Calculated properties

Within HSE06+SOC, hexagonal cupric sulfide is found to have a undoped Seebeck coefficient with scattering by density of states (300 K) of -3 μV/K, a undoped Seebeck coefficient with scattering by density of states (600 K) of -4 μV/K and a undoped Seebeck coefficient with scattering by density of states (900 K) of -4 μV/K. Within r2SCAN+SOC, GeAs₂Se₄ [R3̄m, no. 166] (remark: The undoped crystal's own electrons and holes change the coefficient by 10 μV/K or more up to 10¹⁸ per cm³ at 600 K and up to 10¹⁹ at 900 K, and the second set's often at heavier doping and lower temperature too. Those values hang on the gap, and on giving electrons and holes the same relaxation time. r2SCAN usually makes a gap too narrow. HSE06 gives these bands a gap of 0.75 eV) is found to have a undoped Seebeck coefficient with scattering by density of states (300 K) of -789 μV/K, a undoped Seebeck coefficient with scattering by density of states (600 K) of -367 μV/K and a undoped Seebeck coefficient with scattering by density of states (900 K) of -241 μV/K. Within r2SCAN+SOC, Ag2Mg2TeO6 [C2/m] is found to have a undoped Seebeck coefficient with scattering by density of states (900 K) of -901 μV/K. WC-type niobium mononitride was studied in HSE06+SOC, where its undoped Seebeck coefficient with scattering by density of states (300 K) equals 75 μV/K, its undoped Seebeck coefficient with scattering by density of states (600 K) equals 61 μV/K and its undoped Seebeck coefficient with scattering by density of states (900 K) equals 45 μV/K.